First-principles data

Sc2MnBaS5 in P2_1/m, no. 11; r²SCAN; highest magnetic moment on any atom: 4.06 Bohr magnetons; μ0M: 0.00 T; min(E_non-FM) − EFM: -50 meV per magnetic atom
Sc5C2 in C2/m, no. 12; r²SCAN (remark: the magnetic order is undecided); highest magnetic moment on any atom: 0.14 Bohr magnetons; μ0M: 0.01 T; absolute DOS spin polarization at EF: 7 %; min(E_non-FM) − EFM: 2 meV per magnetic atom
FeNaGeO4 in Pnma, no. 62; r²SCAN; highest magnetic moment on any atom: 3.83 Bohr magnetons; μ0M: 0.00 T; min(E_non-FM) − EFM: -36 meV per magnetic atom
NiCaSi2O6 clinopyroxene; r2SCAN+U; highest magnetic moment on any atom: 1.73 Bohr magnetons; μ0M: 0.00 T; min(E_non-FM) − EFM: -2 meV per magnetic atom
NiLuO2 in C2/m, no. 12; r2SCAN+U; highest magnetic moment on any atom: 0.94 Bohr magnetons; min(E_non-FM) − EFM: -2 meV per magnetic atom
PdCoSr in P2_1/m, no. 11; r²SCAN (remark: the magnetic order is undecided); highest magnetic moment on any atom: 2.08 Bohr magnetons; absolute DOS spin polarization at EF: 51 %
ZrFeF7 in P4/mbm, no. 127; r2SCAN+U+rVV10; highest magnetic moment on any atom: 4.04 Bohr magnetons; μ0M: 0.00 T; min(E_non-FM) − EFM: -74 meV per magnetic atom
CoNiGe in P63/mmc; r²SCAN; highest magnetic moment on any atom: 1.08 Bohr magnetons; μ0M: 0.00 T; absolute DOS spin polarization at EF: 0.00 %; min(E_non-FM) − EFM: -24 meV per magnetic atom
Cu4SiO6 in C222, no. 21; r2SCAN+U; highest magnetic moment on any atom: 0.67 Bohr magnetons; μ0M: 0.00 T; min(E_non-FM) − EFM: -23.9 meV per magnetic atom
Sc2Co2Se5 in P3m1, no. 156; r2SCAN+rVV10 (remark: the magnetic order is undecided); highest magnetic moment on any atom: 2.00 Bohr magnetons; μ0M: 0.00 T
PaAg2Cs2Te4 in C222, no. 21; r2SCAN+rVV10 (remark: the magnetic order is undecided); highest magnetic moment on any atom: 0.87 Bohr magnetons; μ0M: 0.00 T; min(E_non-FM) − EFM: 0.0 meV per magnetic atom
NbSnF6 in P-1, no. 2; HSE06+D3 (remark: the magnetic order is undecided); highest magnetic moment on any atom: 0.48 Bohr magnetons; μ0M: 0.09 T
MnTh2YC3 in P4/mmm, no. 123; r²SCAN (remark: the magnetic order is undecided); highest magnetic moment on any atom: 3.02 Bohr magnetons; μ0M: 0.00 T; absolute DOS spin polarization at EF: 0.00 %; min(E_non-FM) − EFM: -1 meV per magnetic atom
VCoAs in F-43m; r²SCAN; highest magnetic moment on any atom: 1.28 Bohr magnetons; μ0M: 0.28 T; absolute DOS spin polarization at EF: 100 %
Mn2CuSrO5 in P1, no. 1; r2SCAN+U (remark: the magnetic order is undecided); highest magnetic moment on any atom: 3.61 Bohr magnetons; μ0M: 0.01 T; absolute DOS spin polarization at EF: 13 %; min(E_non-FM) − EFM: -18 meV per magnetic atom
Co4TaGe4 in P2_1, no. 4; r²SCAN; highest magnetic moment on any atom: 1.16 Bohr magnetons; μ0M: 0.01 T; absolute DOS spin polarization at EF: 36 %